DFT results

At the HSE level, the tantalum–aluminum complex (Ta_Hf–Al_Hf) in polar orthorhombic hafnium oxide (Pca2_1) (most stable configuration of each charge state) (remark: not checked against measurements) shows a trap level Et − Ev (0/-) of 4.99 eV, a d(ET − EV)/dp, 0/-1 level of 17 meV/GPa and a pressure coefficient of the (0/-1) transition level relative to the conduction band, as depth below the CBM of -8 meV/GPa.
At the HSE level, the vacancy–aluminum complex (Va_C–Al_Si) in 4H-silicon carbide (P6_3mc) (hexagonal (h) C site and quasicubic (k) Si site, spin moment 0 μB (q = +1) and 1 μB (q = 0), metastable at q = +1) shows a trap level Et − Ev (+/0) of 1.95 eV and a trap depth Ec − Et (+/0) of 1.19 eV.
According to HSE, interstitial As in zinc-blende GaP (F-43m) (remark: a lower state may be missing; the guest may have taken a host atom's site; this method missed its lab check) has a trap level Et − Ev (+/0) of 0.63 eV and a trap depth Ec − Et (+/0) of 1.63 eV.
According to HSE, a cobalt-for-aluminum substitution (Co_Al) in rhombohedral perovskite lanthanum aluminate (remark: less sure for a partly filled d or f shell; r2SCAN misplaces the host's 4f levels; the host's gap may be too narrow; this method missed its lab check) has a trap level Et − Ev (+/0) of 0.97 eV, a trap depth Ec − Et (+/0) of 4.51 eV, a trap level Et − Ev (0/-) of 2.59 eV, a trap depth Ec − Et (0/-) of 2.89 eV, a trap level Et − Ev (-/2-) of 5.17 eV and a trap depth Ec − Et (-/2-) of 0.31 eV.
At the dielectric-dependent range-separated hybrid r²SCAN level, Ru interstitial within a freestanding 2H-MoS2 monolayer (remark: the same atoms are lower as another defect; such values missed their lab check) shows a trap level Et − Ev (+/0) of 0.74 eV, a trap depth Ec − Et (+/0) of 2.01 eV, an ε(+1/0) vs. vacuum of -5.92 eV, a trap level Et − Ev (0/-) of 2.96 eV, a trap depth Ec − Et (0/-) of -0.21 eV and an ε(0/-1) vs. vacuum of -3.70 eV.
According to HSE, Pd on Si's site next to interstitial H in diamond cubic Si (Fd-3m) (in its lowest form at each charge) has a trap level Et − Ev (+/0) of 0.46 eV, a d(ET − EV)/dp, +1/0 level of 1 meV/GPa and a pressure coefficient of the (+1/0) transition level relative to the conduction band, as depth below the CBM of -18 meV/GPa.
At the r²SCAN level, the lithium–gallium complex (Li_i–Ga_As) in GaAs (gallium arsenide) (most stable configuration of each charge state) (remark: the spin is unsure; one charge would lose its carrier to a band) shows a trap level Et − Ev (+/0) of -0.04 eV, a d(ET − EV)/dp, +1/0 level of -10 meV/GPa and a pressure coefficient of the (+1/0) transition level relative to the conduction band, as depth below the CBM of 121 meV/GPa.
According to r²SCAN+rVV10 with HSE06 band edges, tantalum in an interstitial position (Ta_i) in rock-salt lead selenide (Fm-3m) (remark: a lower state may be missing; spin-orbit coupling matters here, and is left out; less sure for a partly filled d or f shell; an unsure finite-size correction; this method missed its lab check) has a trap level Et − Ev (5+/4+) of 0.69 eV and a trap depth Ec − Et (5+/4+) of 0.03 eV.
At the DD-RSH-CAM level, a rhenium-for-hafnium substitution (Re_Hf) in HfSiO4 (hafnium silicate) (I4_1/amd) (remark: spin-orbit coupling matters here, and is left out; less sure for a partly filled d or f shell; a charge may not be stable) shows a trap level Et − Ev (-/2-) of 7.75 eV and a trap depth Ec − Et (-/2-) of 1.15 eV.
At the r²SCAN+rVV10+SOC level, a single aluminum atom adsorbed on a suspended GaTe monolayer (remark: depends on the cell's size; the same atoms are lower as another defect; such values missed their lab check) shows a trap level Et − Ev (0/-) of 1.87 eV, a trap depth Ec − Et (0/-) of -0.16 eV and an ε(0/-1) vs. vacuum of -3.54 eV.
At the HSE level, CO_S in free-standing monolayer 1T-SnS2 (remark: the defect holds the carrier little better than the perfect sheet does; the same atoms are lower as another defect; a charge is only barely stable; such values missed their lab check) shows a trap level Et − Ev (2+/+) of 0.26 eV, a trap depth Ec − Et (2+/+) of 2.26 eV and an ε(+2/+1) vs. vacuum of -7.18 eV.
According to DD-RSH-CAM, a lead-for-aluminum substitution (Pb_Al) in ordered Ga0.75Al0.25P (P-43m) (chemically ordered alloy) (remark: spin-orbit coupling matters here, and is left out; this method missed its lab check) has a trap level Et − Ev (+/0) of 1.90 eV and a trap depth Ec − Et (+/0) of 0.48 eV.
According to DD-RSH-CAM, magnesium in an interstitial position (Mg_i) in ordered GeSe0.75S0.25 (P-1) (chemically ordered alloy) (remark: a lower state may be missing; the guest may have taken a host atom's site; this method missed its lab check) has a trap level Et − Ev (2+/0) of 0.83 eV and a trap depth Ec − Et (2+/0) of 0.58 eV.
According to DD-r²SCAN, a technetium-for-silicon substitution (Tc_Si) in beta-silicon nitride (net magnetization 0 μB (q = -3), 1 μB (q = -4), metastable geometry for q = -4) (remark: one charge is never the lowest (negative U); an unsure charge correction) has a trap level Et − Ev (3-/4-) of 6.29 eV and a trap depth Ec − Et (3-/4-) of 0.66 eV.
According to DD-RSH-CAM + a hydrogenic model with r²SCAN's band mass, a nitrogen-for-tellurium substitution (N_Te) in Bi3SbTe6 (R-3m) (ordered alloy, 3-fold Bi-coordinated 6c site, mean host bond length 3.07 Å) (remark: a lower state may be missing; spin-orbit coupling matters here, and is left out; this method missed its lab check) has a trap level Et − Ev (0/-) of 0.00 eV and a trap depth Ec − Et (0/-) of 0.56 eV.
At the HSE level, Sn on C's site next to a vacancy of C in C (Fd-3m) (net spin 1 μB at charge -1 and 0 μB at charge -2) shows a trap level Et − Ev (-/2-) of 3.09 eV and a trap depth Ec − Et (-/2-) of 2.20 eV.